Computed values

bare Cu(111), reaction Hf(OtBu)4 → C16H35HfO4* + H* (by C-H scission; Hf(OtBu)4 = tetrakis(tert-butoxo)hafnium) at a full inhibitor layer of butanethiol (bound by BuSH → C4H9S* + ½ H2; 6.1 per nm²), less one molecule per cell,, 1.48 nm² cell by r2SCAN+rVV10 (remark: a surface atom is drawn up, over an unknown barrier; an unconfirmed saddle) → Bader charge of the reacting Cu atom at the transition state 0.46 e, Bader charge of the reacting C atom at the transition state -0.17 e, Bader charge of the reacting H atom at the transition state -0.05 e